Simulation summary

1. ZnInGaO4 (No. 160), As atom occupying a Ga lattice site (As(Ga)), ordered structure, neutral charge state, defect concentration 1×10²⁰ cm⁻³: r2SCAN + T-matrix and Boltzmann transport (remark: this method missed its lab check; the real, disordered material conducts heat much less well; rough, as an atom is too loosely held to be harmonic) average phonon-defect scattering rate at 0.5 THz due to the mass difference only 3.2e-05 ns⁻¹, average phonon-defect scattering rate at 1 THz due to the mass difference only 0.00050 ns⁻¹, average phonon-defect scattering rate at 1.5 THz due to the mass difference only 0.0027 ns⁻¹, average phonon-defect scattering rate at 2 THz due to the mass difference only 0.0084 ns⁻¹, average phonon-defect scattering rate at 3 THz due to the mass difference only 0.017 ns⁻¹, average phonon-defect scattering rate at 4 THz due to the mass difference only 0.13 ns⁻¹
2. CH3CNCH3 + O → CH3NCCH2 + OH reaction with all species adsorbed on Ru(10-11): harmonic transition-state theory on rev-vdW-DF2 (remark: this method missed its lab check on barriers) log10 of the forward reaction rate per site in s⁻¹ at unit coverages and 200 °C 1.4, log10 of the forward reaction rate per site in s⁻¹ at unit coverages and 300 °C 3.4, log10 of the forward reaction rate per site in s⁻¹ at unit coverages and 400 °C 4.7, log10 of the backward rate constant in site⁻¹ s⁻¹ at 300 °C and unit coverages 5.9
3. bare (111) face of copper, bis(ethylcyclopentadienyl)ruthenium adsorbed on a full inhibitor layer of pyrrole (bound by pyrrole → C4H4N* + ½ H2; 4.0 per nm²), less one molecule per cell,, 1.48 nm² of surface per supercell: rev-vdW-DF2//r2SCAN+rVV10 (remark: not checked against measurements) ΔE_ads for the molecularly adsorbed state (negative = stable) -0.96 eV
4. α-cristobalite SiO2(101) slab terminated by 4.9 single Si–OH groups per nm² of surface, etch step (*O)3Sn(OH) + HF(g) + H2O(g) → (*O)3SnF + H2O(g) + H2O(g) (HF replacing OH, with H2O as the proton's relay; Sn in place of the reacting Si atom), simulation box with 1.63 nm² in-plane area: r2SCAN+rVV10 (remark: not checked against measurements) overall reaction energy (isolated reactants to isolated products) -0.09 eV, ΔE (separated reactants → adsorbed products) -1.50 eV, desorption energy E_des of both gas-phase products 1.41 eV
5. bare (110) face of tungsten, (tert-butylimido)tris(dimethylamido)tantalum adsorbed on a full inhibitor layer of aniline (bound by aniline → C6H6N* + ½ H2; 2.0 per nm²), 1.48 nm² of surface per supercell: transition-state theory on rev-vdW-DF2//r2SCAN+rVV10 (remark: not checked against measurements; with estimated vibrations) Arrhenius activation energy of molecular desorption at 250 °C 0.84 eV, lg(k_des/s⁻¹), molecular desorption, T = 150 °C 9.7, lg(k_des/s⁻¹), molecular desorption, T = 250 °C 11.6, lg(k_des/s⁻¹), molecular desorption, T = 350 °C 12.9
6. zinc-blende GeSi (No. 216), Mn atom occupying a Si lattice site (Mn(Si)), dopant-favourable growth limit, (Δμ_Mn, Δμ_Si) = (-0.83, 0) eV with respect to the elements: r2SCAN with HSE06 band edges (remark: not converged with the cell's size; a lower state may be missing; not checked against measurements) defect formation energy ΔHD,q (q = +1, EF = EV) 2.39 eV
7. the reaction CH3CH* → CH2CH* + H* on Ni/Si-terminated NiSi(010) (axes b < a < c): RPBE//rev-vdW-DF2 (remark: not checked against measurements) ΔE_rxn (species adsorbed separately) 0.33 eV
8. diamond cubic Si (Fd-3m), interstitial C, charge -1, spin 1/2, about Cs symmetry, nucleus: Si with 4 Si at 2.32 to 2.36 Å, 3.68 Å from the atom with the most spin, mean of 2 alike: HSE06 atomic spin population (Voronoi partitioning) 0.027 electrons, spin-up minus spin-down s occupation in the atom's PAW sphere 0.003 electrons, net p-electron spin within the atom's projector augmented-wave sphere 0.006 electrons, d-projected spin magnetization within the atom's PAW sphere 0.001 electrons